- GaMg4 [Imma]: DFT-r2SCAN Im ε_inter at ħω = 3 eV 4.9, Im ε_inter at ħω = 5 eV 0.78
- Cu4P [I-42m]: DFT-r2SCAN Im ε_inter at ħω = 3 eV 17, Im ε_inter at ħω = 5 eV 5.3
- ZnPdZr [P-62m]: DFT-r2SCAN Im ε_inter at ħω = 0.5 eV 117, Im ε_inter at ħω = 0.75 eV 41, Im ε_inter at ħω = 1 eV 28, Im ε_inter at ħω = 1.25 eV 20, Im ε_inter at ħω = 1.5 eV 21, Im ε_inter at ħω = 2 eV 25
- Ga3PtSc4 [P4/mmm]: DFT-r2SCAN Im ε_inter at ħω = 0.5 eV 22, Im ε_inter at ħω = 0.75 eV 30, Im ε_inter at ħω = 1 eV 44, Im ε_inter at ħω = 1.25 eV 45, Im ε_inter at ħω = 1.5 eV 34, Im ε_inter at ħω = 2 eV 21